| compound | space group | method | result |
|---|---|---|---|
| chalcopyrite zinc germanium phosphide | I-42d | GGA-PBEsol | Voigt–Reuss–Hill shear modulus 51.30 GPa; isotropic Young's modulus in the Voigt–Reuss–Hill (VRH) scheme 127.7 GPa; C11 130.6 GPa; C12 59.05 GPa; C13 60.16 GPa; C33 130.2 GPa |
| intermetallic TiNbCo2Al10 | I4/mmm | PET-OMat-S (machine-learned potential) | Voigt–Reuss–Hill shear modulus 70.22 GPa; isotropic Young's modulus in the Voigt–Reuss–Hill (VRH) scheme 174.1 GPa; maximum zone-centre vibrational frequency of the computational cell 395.2 cm-1; E_mix (ref. NbCoAl5 and TiCoAl5, both P4/mmm) -2.864 meV atom⁻¹; VRH Poisson's ratio 0.240; polycrystalline longitudinal sound velocity 7.115 km s⁻¹ |
| intermetallic Pt3Ni5 | R3m | MEAM (force field) | Voigt–Reuss–Hill shear modulus 76.07 GPa; isotropic Young's modulus in the Voigt–Reuss–Hill (VRH) scheme 204.9 GPa; C11 362.4 GPa; C12 177.6 GPa; C13 159.1 GPa; C33 298.2 GPa |
| Ba2Sr3CaO6 | C2 | rigid-ion Morse (force field) | Voigt–Reuss–Hill shear modulus 38.53 GPa; isotropic Young's modulus in the Voigt–Reuss–Hill (VRH) scheme 98.00 GPa; maximum zone-centre vibrational frequency of the computational cell 472.7 cm-1; E_mix (ref. Sr5CaO6 and Ba5CaO6, both C2/m) 12.68 meV atom⁻¹; VRH Poisson's ratio 0.272; polycrystalline longitudinal sound velocity 4.821 km s⁻¹ |
| Al4PAs2Sb | I-42m | MACE-MPA-0 (machine-learned potential) | Voigt–Reuss–Hill shear modulus 35.89 GPa; isotropic Young's modulus in the Voigt–Reuss–Hill (VRH) scheme 93.19 GPa; C11 108.5 GPa; C12 59.97 GPa; C13 62.51 GPa; C33 105.8 GPa |
| intermetallic Ba2In5Al2Ga | P-4m2 | PET-OMAD-S (machine-learned potential) | Voigt–Reuss–Hill shear modulus 7.47 GPa; isotropic Young's modulus in the Voigt–Reuss–Hill (VRH) scheme 21.18 GPa; C11 55.89 GPa; C12 33.93 GPa; C13 33.32 GPa; C33 73.61 GPa |
| intermetallic BaCa2Mg2In2 | R-3m | MACE-MPA-0 (machine-learned potential) | Voigt–Reuss–Hill shear modulus 17.41 GPa; isotropic Young's modulus in the Voigt–Reuss–Hill (VRH) scheme 42.44 GPa; C11 53.89 GPa; C12 13.34 GPa; C13 15.33 GPa; C33 34.76 GPa |
| intermetallic PdPt2Al | P4/mmm | EAM (force field) | Voigt–Reuss–Hill shear modulus 58.71 GPa; isotropic Young's modulus in the Voigt–Reuss–Hill (VRH) scheme 162.3 GPa; E_mix (ref. Pt3Al and Pd3Al, both Pm-3m) 19.74 meV atom⁻¹; VRH Poisson's ratio 0.382; polycrystalline longitudinal sound velocity 4.597 km s⁻¹; transverse sound velocity vt of the polycrystalline aggregate 2.008 km s⁻¹ |
| spinel cadmium aluminate | - | MACE-MPA-0 (machine-learned potential) | Voigt–Reuss–Hill shear modulus 64.20 GPa; isotropic Young's modulus in the Voigt–Reuss–Hill (VRH) scheme 170.6 GPa; C11 206.1 GPa; C12 146.4 GPa; C44 106.5 GPa; VRH Poisson's ratio 0.329 |
| HfZr5C3O2 | Cm | MACE-MPA-0 (machine-learned potential) | Voigt–Reuss–Hill shear modulus 100.2 GPa; isotropic Young's modulus in the Voigt–Reuss–Hill (VRH) scheme 254.3 GPa; maximum zone-centre vibrational frequency of the computational cell 553.0 cm-1; E_mix (ref. Zr6C3O2 and Hf6C3O2, both C2/m) -0.022 meV atom⁻¹; VRH Poisson's ratio 0.269; polycrystalline longitudinal sound velocity 6.424 km s⁻¹ |
| Fe4Pd4Ni | I4/mmm | EAM (force field) | Voigt–Reuss–Hill shear modulus 50.22 GPa; isotropic Young's modulus in the Voigt–Reuss–Hill (VRH) scheme 137.1 GPa; C11 256.7 GPa; C12 100.8 GPa; C13 152.5 GPa; C33 199.7 GPa |
| RuWNiCuAl4 | Fmm2 | PET-OMat-S (machine-learned potential) | Voigt–Reuss–Hill shear modulus 72.15 GPa; isotropic Young's modulus in the Voigt–Reuss–Hill (VRH) scheme 187.3 GPa; maximum zone-centre vibrational frequency of the computational cell 374.9 cm-1; VRH Poisson's ratio 0.298; polycrystalline longitudinal sound velocity 5.673 km s⁻¹; transverse sound velocity vt of the polycrystalline aggregate 3.042 km s⁻¹ |
| In6Ga4AsP5Sb4 | C2 | PET-OMat-S (machine-learned potential) | Voigt–Reuss–Hill shear modulus 28.43 GPa; isotropic Young's modulus in the Voigt–Reuss–Hill (VRH) scheme 71.74 GPa; maximum zone-centre vibrational frequency of the computational cell 301.1 cm-1; E_mix (ref. In3Ga2As3Sb2 and In3Ga2P3Sb2, both I-4m2) 1.886 meV atom⁻¹; VRH Poisson's ratio 0.262; Vickers hardness (empirical model) 4.292 GPa |
| intermetallic Y2NiIn | P4/mmm | MACE-MPA-0 (machine-learned potential) | Voigt–Reuss–Hill shear modulus 30.66 GPa; isotropic Young's modulus in the Voigt–Reuss–Hill (VRH) scheme 79.29 GPa; C11 103.2 GPa; C12 38.46 GPa; C13 50.50 GPa; C33 90.26 GPa |
| chalcopyrite copper gallium diselenide | - | HSE06 hybrid DFT | Voigt–Reuss–Hill shear modulus 31.09 GPa; isotropic Young's modulus in the Voigt–Reuss–Hill (VRH) scheme 80.50 GPa; C11 90.03 GPa; C12 50.68 GPa; C13 53.39 GPa; C33 93.48 GPa |
| La4Se3SO4 | Cm | SevenNet-l3i5 (machine-learned potential) | Voigt–Reuss–Hill shear modulus 32.48 GPa; isotropic Young's modulus in the Voigt–Reuss–Hill (VRH) scheme 85.41 GPa; maximum zone-centre vibrational frequency of the computational cell 455.4 cm-1; E_mix (ref. LaSO and LaSeO, both Cmce) 4.629 meV atom⁻¹; VRH Poisson's ratio 0.315; polycrystalline longitudinal sound velocity 4.497 km s⁻¹ |
| Zr4NbC5 (zirconium niobium carbide) | R-3m | PET-OMAD-S (machine-learned potential) | Voigt–Reuss–Hill shear modulus 154.2 GPa; isotropic Young's modulus in the Voigt–Reuss–Hill (VRH) scheme 378.2 GPa; C11 424.8 GPa; C12 119.5 GPa; C13 144.6 GPa; C33 405.5 GPa |
| SrCuO4 (strontium copper oxide) | P-1 | GGA-PBEsol | Voigt–Reuss–Hill shear modulus 26.97 GPa; isotropic Young's modulus in the Voigt–Reuss–Hill (VRH) scheme 71.52 GPa; VRH Poisson's ratio 0.326; polycrystalline longitudinal sound velocity 4.760 km s⁻¹; transverse sound velocity vt of the polycrystalline aggregate 2.418 km s⁻¹ |
| intermetallic VWRu | P4/nmm | PET-OMat-S (machine-learned potential) | Voigt–Reuss–Hill shear modulus 93.38 GPa; isotropic Young's modulus in the Voigt–Reuss–Hill (VRH) scheme 248.0 GPa; C11 363.9 GPa; C12 178.1 GPa; C13 179.4 GPa; C33 356.9 GPa |
| Al8As3PSb4 | C2 | SevenNet-0 (machine-learned potential) | Voigt–Reuss–Hill shear modulus 23.87 GPa; isotropic Young's modulus in the Voigt–Reuss–Hill (VRH) scheme 63.44 GPa; maximum zone-centre vibrational frequency of the computational cell 354.6 cm-1; E_mix (ref. Al2AsSb and Al2PSb, both I-42d) 2.136 meV atom⁻¹; VRH Poisson's ratio 0.329; Vickers hardness (empirical model) 3.605 GPa |
| intermetallic Ba4MgZnBi4 | I222 | PET-OMat-S (machine-learned potential) | Voigt–Reuss–Hill shear modulus 13.61 GPa; isotropic Young's modulus in the Voigt–Reuss–Hill (VRH) scheme 34.86 GPa; maximum zone-centre vibrational frequency of the computational cell 221.1 cm-1; E_mix (ref. Ba2MgBi2 and Ba2ZnBi2, both Ibam) 3.918 meV atom⁻¹; VRH Poisson's ratio 0.281; polycrystalline longitudinal sound velocity 2.693 km s⁻¹ |
| Sr3Ga3Si2SbO14 | P321 | GGA-PBEsol | Voigt–Reuss–Hill shear modulus 45.81 GPa; isotropic Young's modulus in the Voigt–Reuss–Hill (VRH) scheme 120.1 GPa; C11 152.1 GPa; C12 73.97 GPa |
| K3NaCu4S4 | C2/m | PET-MAD-S 1.6+D3(BJ) (machine-learned potential) | Voigt–Reuss–Hill shear modulus 29.75 GPa; isotropic Young's modulus in the Voigt–Reuss–Hill (VRH) scheme 73.71 GPa; maximum zone-centre vibrational frequency of the computational cell 339.8 cm-1; E_mix (ref. KCuS and NaCuS, both P63/mmc) 14.16 meV atom⁻¹; VRH Poisson's ratio 0.239; polycrystalline longitudinal sound velocity 4.909 km s⁻¹ |
| BaIrSbO6 | P312 | MACE-MPA-0 (machine-learned potential) | Voigt–Reuss–Hill shear modulus 31.43 GPa; isotropic Young's modulus in the Voigt–Reuss–Hill (VRH) scheme 83.58 GPa; C11 153.6 GPa; C12 84.43 GPa; C13 46.56 GPa; C33 103.7 GPa |
| intermetallic Co5Pd2Ni | R3m | EAM (force field) | Voigt–Reuss–Hill shear modulus 58.41 GPa; isotropic Young's modulus in the Voigt–Reuss–Hill (VRH) scheme 157.3 GPa; C11 268.6 GPa; C12 130.4 GPa; C13 112.0 GPa; C33 289.1 GPa |
| Ta4Pt4Si3Ge | Cm | MACE-MPA-0 (machine-learned potential) | Voigt–Reuss–Hill shear modulus 48.87 GPa; isotropic Young's modulus in the Voigt–Reuss–Hill (VRH) scheme 133.1 GPa; maximum zone-centre vibrational frequency of the computational cell 335.7 cm-1; E_mix (ref. TaPtGe and TaPtSi, both P21/m) 6.667 meV atom⁻¹; VRH Poisson's ratio 0.362; polycrystalline longitudinal sound velocity 3.960 km s⁻¹ |
| intermetallic LaIr2PdAl4 | R-3m | PET-OMAD-S (machine-learned potential) | Voigt–Reuss–Hill shear modulus 59.22 GPa; isotropic Young's modulus in the Voigt–Reuss–Hill (VRH) scheme 151.8 GPa; C11 241.3 GPa; C12 93.83 GPa; C13 66.20 GPa; C33 148.7 GPa |
| intermetallic AuInSn | F-43m | PET-OMat-S (machine-learned potential) | Voigt–Reuss–Hill shear modulus 14.88 GPa; isotropic Young's modulus in the Voigt–Reuss–Hill (VRH) scheme 40.67 GPa; C11 70.55 GPa; C12 40.85 GPa; C44 14.90 GPa; VRH Poisson's ratio 0.366 |
| Cu3Ag3Sn2Sb2 | Pm | PET-OMat-S (machine-learned potential) | Voigt–Reuss–Hill shear modulus 16.43 GPa; isotropic Young's modulus in the Voigt–Reuss–Hill (VRH) scheme 45.82 GPa; maximum zone-centre vibrational frequency of the computational cell 169.7 cm-1; VRH Poisson's ratio 0.395; polycrystalline longitudinal sound velocity 3.380 km s⁻¹; transverse sound velocity vt of the polycrystalline aggregate 1.411 km s⁻¹ |
| intermetallic Ni2CuAl | R-3m | EAM (force field) | Voigt–Reuss–Hill shear modulus 38.21 GPa; isotropic Young's modulus in the Voigt–Reuss–Hill (VRH) scheme 98.24 GPa; C11 142.4 GPa; C12 49.63 GPa; C13 32.60 GPa; C33 173.1 GPa |
| Sc5SiS5 | C2/m | MACE-MPA-0 (machine-learned potential) | Voigt–Reuss–Hill shear modulus 52.19 GPa; isotropic Young's modulus in the Voigt–Reuss–Hill (VRH) scheme 126.1 GPa; VRH Poisson's ratio 0.208; polycrystalline longitudinal sound velocity 6.690 km s⁻¹; transverse sound velocity vt of the polycrystalline aggregate 4.061 km s⁻¹; θD^el 494.6 K |
| Ta5W4Cu | P4/mmm | EAM (force field) | Voigt–Reuss–Hill shear modulus 89.78 GPa; isotropic Young's modulus in the Voigt–Reuss–Hill (VRH) scheme 235.1 GPa; C11 305.3 GPa; C12 164.7 GPa; C13 158.6 GPa; C33 279.7 GPa |